DFT results

compound, functional, result
"interstitial B in the amorphous film of an a-Ti₀.₅₀Si₀.₅₀/Si contact (site 2, 1 Ti and 2 Si neighbors, sample 4)", "r2SCAN (VASP, relaxed)", impurity segregation energy from the bulk -0.775 eV; ΔΦBn 0.235 eV; added volume ΔV from the dopant 15.2 Å^3
"Se for Si in plane 1 (site 3, with 3 Ti and 3 Si as neighbours) at a contact of amorphous Ti0.50Si0.50 on Si, wide sample 4", "PET-MAD (a learned potential, unrelaxed)", impurity segregation energy from the bulk -1.39 eV
"arsenic replacing silicon at site 1 (surrounded by 1 Ge and 3 Si) in atomic layer 5 of sample 4 of an amorphous Ti₀.₅₀(Si,Ge)0.50 contact on Si₀.₅Ge₀.₅", HSE06 + spin-orbit coupling, impurity segregation energy from the bulk -0.433 eV; ΔΦBn -0.736 eV
"wide sample 5 of the a-Ti₀.₅₀(Si,Ge)0.50/Si₀.₅Ge₀.₅ contact stack with S in place of Si in the film (site 6, coordination shell of 5 Ti, 1 Ge and 1 Si)", "PET-MAD (a learned potential, unrelaxed)", impurity segregation energy from the bulk -2.24 eV
"Sb-doped a-Ti₀.₅₀Si₀.₅₀/Si contact (sample 9, dopant on Si site 5 in the film, coordination 7 Ti + 1 Si)", "r2SCAN (VASP, relaxed)", impurity segregation energy from the bulk -0.546 eV; ΔΦBn -0.0399 eV; added volume ΔV from the dopant 3.96 Å^3
"P-doped a-Ti₀.₅₀Si₀.₅₀/Si contact (sample 14, dopant on Si site 11 in the film, coordination 8 Ti + 1 Si)", HSE06 + spin-orbit coupling, impurity segregation energy from the bulk -1.35 eV; ΔΦBn -0.0231 eV
"Sb for Si in the film (site 1, with 1 Ge and 3 Si as neighbours) at a contact of amorphous Ti0.50(Si,Ge)0.50 on Si0.5Ge0.5, sample 7", "PET-MAD (a learned potential, unrelaxed)", impurity segregation energy from the bulk -0.14 eV
"In in a void of the film (site 3, with 3 Ti and 8 Si as neighbours) at a contact of amorphous Ti0.50Si0.50 on Si, sample 25", "r2SCAN (VASP, relaxed, spin orbit: False)", impurity segregation energy from the bulk -1.67 eV; ΔΦBn 0.159 eV; added volume ΔV from the dopant 8.90 Å^3
"amorphous Ti₀.₆₂(Si,Ge)0.38 contact to Si₀.₅Ge₀.₅ with Ga replacing Ge at film site 9 (neighbors: 8 Ti + 1 Si, sample 2)", "PET-MAD (a learned potential, unrelaxed)", impurity segregation energy from the bulk 0.47 eV
"As-doped a-Ti₀.₅₀Si₀.₅₀/Si contact (sample 1, dopant on Si site 8 in the film, coordination 7 Ti + 1 Si)", "r2SCAN (VASP, relaxed)", impurity segregation energy from the bulk -1.16 eV; ΔΦBn 0.00882 eV; added volume ΔV from the dopant 2.35 Å^3
"P-on-Ge defect in atomic layer 4 (site 3, next to 1 Ge and 3 Si atoms) of the Si₀.₅Ge₀.₅/amorphous Ti₀.₅₀(Si,Ge)0.50 junction, sample 6", "r2SCAN (VASP, relaxed)", impurity segregation energy from the bulk -0.559 eV; ΔΦBn -0.567 eV; added volume ΔV from the dopant -3.02 Å^3
"Sn for Si in the film (site 9, with 7 Ti and 1 Si as neighbours) at a contact of amorphous Ti0.62Si0.38 on Si, sample 1", "PET-MAD (a learned potential, unrelaxed)", impurity segregation energy from the bulk 0.388 eV
"Se-on-Ge defect in atomic layer 4 (site 4, next to 3 Ge and 1 Si atoms) of the Si₀.₅Ge₀.₅/amorphous Ti₀.₅₀(Si,Ge)0.50 junction, sample 2", "r2SCAN (VASP, relaxed)", impurity segregation energy from the bulk -0.439 eV; ΔΦBn -0.319 eV; added volume ΔV from the dopant 6.47 Å^3